{"compound": "In₂IrLi", "space_group": "Fm-3m", "method": "DFT-r2SCAN", "wavelength at the reflectance minimum [nm]": 480, "dip reflectivity R_dip [%]": 38}
{"compound": "Zn₂Pt₂Sr", "space_group": "I4/mmm", "method": "DFT-r2SCAN", "wavelength at the reflectance minimum [nm]": 700, "dip reflectivity R_dip [%]": 43}
{"compound": "AuSrGe₃", "space_group": "I4mm", "method": "DFT-r2SCAN", "wavelength at the reflectance minimum [nm]": 600, "dip reflectivity R_dip [%]": 52}
{"compound": "BaCaMg2In4", "space_group": "R-3m", "method": "DFT-r2SCAN", "wavelength at the reflectance minimum [nm]": 690, "dip reflectivity R_dip [%]": 63}
{"compound": "PdIr₂Ti₃", "space_group": "P4/mmm", "method": "DFT-r2SCAN", "wavelength at the reflectance minimum [nm]": 620, "dip reflectivity R_dip [%]": 50}
{"compound": "Sn₅Sb", "space_group": "P6/mmm", "method": "DFT-r2SCAN", "wavelength at the reflectance minimum [nm]": 630, "dip reflectivity R_dip [%]": 77}
{"compound": "PtYCa₂Ba", "space_group": "P4/mmm", "method": "DFT-r2SCAN", "wavelength at the reflectance minimum [nm]": 480, "dip reflectivity R_dip [%]": 44}
{"compound": "Zn₈Ni₄Ca", "space_group": "I4/mmm", "method": "DFT-r2SCAN", "wavelength at the reflectance minimum [nm]": 560, "dip reflectivity R_dip [%]": 53}
{"compound": "SrRh6GeAs3", "space_group": "P-6m2", "method": "DFT-r2SCAN", "wavelength at the reflectance minimum [nm]": 550, "dip reflectivity R_dip [%]": 51}
{"compound": "Sn₂Zr₆C", "space_group": "Fm-3m", "method": "DFT-r2SCAN", "wavelength at the reflectance minimum [nm]": 480, "dip reflectivity R_dip [%]": 45}
{"compound": "Sc₂BiO₂", "space_group": "I4/mmm", "method": "DFT-r2SCAN", "wavelength at the reflectance minimum [nm]": 650, "dip reflectivity R_dip [%]": 23}
{"compound": "Nb2Rh3Pt", "space_group": "Cmmm", "method": "DFT-r2SCAN", "wavelength at the reflectance minimum [nm]": 460, "dip reflectivity R_dip [%]": 60}
{"compound": "NbPSe", "space_group": "Immm", "method": "DFT-r2SCAN", "wavelength at the reflectance minimum [nm]": 700, "dip reflectivity R_dip [%]": 43}
{"compound": "AlCoFe₄", "space_group": "P4/mmm", "method": "DFT-r2SCAN", "wavelength at the reflectance minimum [nm]": 430, "dip reflectivity R_dip [%]": 50}
{"compound": "ZnPtSc", "space_group": "Cmcm", "method": "DFT-r2SCAN", "wavelength at the reflectance minimum [nm]": 460, "dip reflectivity R_dip [%]": 36}
{"compound": "CaLaNi2As2", "space_group": "P-3m1", "method": "DFT-r2SCAN", "wavelength at the reflectance minimum [nm]": 710, "dip reflectivity R_dip [%]": 40}